{"compound": "homogeneous gas-phase conversion of SnCl4 to Sn(N(CH3)2)Cl3 by ligand exchange with Al(N(CH3)2)3 releasing Al(N(CH3)2)2Cl", "method": "r2SCAN-D4//ωB97X-D3(BJ)", "remark": "not checked against measurements", "reaction enthalpy ΔH_r (298 K) [kJ mol⁻¹]": -20.0}